Computed values

Crystal  Space group  Case  Functional  Remark  Result
tetragonal ordered Cs0.5Na0.5Cl  P4/nmm  -  optPBE-vdW  -  lowest optical phonon at the zone centre (negative if imaginary) 28.01 cm⁻¹
orthorhombic MgRuSn  Pmmm  -  DFT-PBEsol  -  lowest optical phonon at the zone centre (negative if imaginary) 130.9 cm⁻¹
rhombohedral ordered Si0.25Ge0.75  R-3m  -  DFT-PBEsol  -  lowest optical phonon at the zone centre (negative if imaginary) 53.39 cm⁻¹
Heusler InPd2Sc  -  -  DFT-PBEsol  -  lowest optical phonon at the zone centre (negative if imaginary) 96.74 cm⁻¹
rhombohedral ordered GaSe0.5S0.5  R3m  +1% [1-100] uniaxial strain, lateral dimensions fixed  r2SCAN+D3(BJ)  -  lowest optical phonon at the zone centre (negative if imaginary) 19.94 cm⁻¹
TiCoPtGa  I-4m2  at 2 GPa  MACE-MPA-0 (machine-learned potential)  -  lowest optical phonon at the zone centre (negative if imaginary) 110.5 cm⁻¹
SrIn2O4  C2  -  DFT (r2SCAN)  -  lowest optical phonon at the zone centre (negative if imaginary) 89.54 cm⁻¹; mean electronic relative permittivity 4.034; long-wavelength refractive index (mean over directions) 2.008
Heusler Co2GaMn  -  -  DFT-PBEsol  -  lowest optical phonon at the zone centre (negative if imaginary) 233.4 cm⁻¹
Mg2LaZnP3  P63/mmc  -  DFT (r2SCAN)  -  lowest optical phonon at the zone centre (negative if imaginary) 33.44 cm⁻¹
rhombohedral CdF6Pb  R-3  -  SevenNet-l3i5 (machine-learned potential)  -  lowest optical phonon at the zone centre (negative if imaginary) 89.43 cm⁻¹
Mo2RhCo  Pmmm  -  DFT (r2SCAN)  -  lowest optical phonon at the zone centre (negative if imaginary) 126.9 cm⁻¹
cubic CaCu4In  F-43m  uniaxial strain ε = -1.5% along [001]  DFT (r2SCAN)  -  lowest optical phonon at the zone centre (negative if imaginary) 104.1 cm⁻¹
CaZr2Ni2  I4/mmm  on the lattice of CaZr2Ir2  DFT-PBEsol  -  lowest optical phonon at the zone centre (negative if imaginary) 96.22 cm⁻¹
tetragonal Fe4HfSi3  P4/mmm  -3% isotropic strain within the (001) plane  MACE-MPA-0 (machine-learned potential)  -  lowest optical phonon at the zone centre (negative if imaginary) 148.8 cm⁻¹
trigonal ordered Cd0.25Hg0.375Zn0.375S  P3m1  -  Stillinger-Weber (force field)  -  lowest optical phonon at the zone centre (negative if imaginary) 25.73 cm⁻¹
tetragonal HfNTi  P4/nmm  -  DFT-PBEsol  -  lowest optical phonon at the zone centre (negative if imaginary) 128.7 cm⁻¹
Fe4AsP  Imma  -  DFT-PBEsol  not the ground state; doubtful: it relaxed to a cell whose proportions differ from the given one's by over 8%  lowest optical phonon at the zone centre (negative if imaginary) 85.72 cm⁻¹
CdZn3S2Te2  R3m  -  Stillinger-Weber (force field)  -  lowest optical phonon at the zone centre (negative if imaginary) 44.39 cm⁻¹
GaVO4  Fd-3m  -  DFT-PBEsol  -  lowest optical phonon at the zone centre (negative if imaginary) 109.6 cm⁻¹; mean electronic relative permittivity 4.734; long-wavelength refractive index (mean over directions) 2.176; birefringence (extraordinary less ordinary index) 0.000
tetragonal NiTa2  I4/mmm  -  HSE12s  -  lowest optical phonon at the zone centre (negative if imaginary) 97.87 cm⁻¹
triclinic AgO4S  P-1  -3% isotropic strain within the (010) plane  PET-OMAD-S (machine-learned potential)  -  lowest optical phonon at the zone centre (negative if imaginary) 67.31 cm⁻¹
hexagonal CsS2Y  P6_3/mmc  -  WC  -  lowest optical phonon at the zone centre (negative if imaginary) 46.61 cm⁻¹
BeHg3S2Se2  Fmm2  +2% biaxial strain in the (001) plane  hybrid DFT (HSE06)  -  lowest optical phonon at the zone centre (negative if imaginary) 27.39 cm⁻¹
β-Li3Sb  -  -  AM05  -  lowest optical phonon at the zone centre (negative if imaginary) 189.5 cm⁻¹
cubic CdSe  Fm-3m  -2.4% isotropic strain within the (110) plane  PET-MAD-S 1.6 (machine-learned potential)  -  lowest optical phonon at the zone centre (negative if imaginary) 96.72 cm⁻¹
orthorhombic InPt2Zn  Pmm2  -  DFT-PBEsol  -  lowest optical phonon at the zone centre (negative if imaginary) 46.66 cm⁻¹
monoclinic ordered Mg1.5Zn0.5SiO4  Cm  uniaxial strain ε = +2% along [001]  DFT-PBEsol  -  lowest optical phonon at the zone centre (negative if imaginary) 73.43 cm⁻¹
AgAl5  P-3m1  -  PET-OMat-S (machine-learned potential)  -  lowest optical phonon at the zone centre (negative if imaginary) 59.31 cm⁻¹
Li2InGaSe4  I-4  at 8 GPa  DFT-PBEsol  -  lowest optical phonon at the zone centre (negative if imaginary) 35.05 cm⁻¹; mean electronic relative permittivity 6.368; long-wavelength refractive index (mean over directions) 2.523; birefringence (extraordinary less ordinary index) 0.041
trigonal CN2Ta2Ti  P-3m1  -  HSEsol  -  lowest optical phonon at the zone centre (negative if imaginary) 123.5 cm⁻¹
NaLi2Se9  Imm2  -  DFT (r2SCAN)  -  lowest optical phonon at the zone centre (negative if imaginary) 20.66 cm⁻¹
cubic STeW  F-43m  at the lattice parameters of SnSTe  DFT (r2SCAN)  -  lowest optical phonon at the zone centre (negative if imaginary) -98.62 cm⁻¹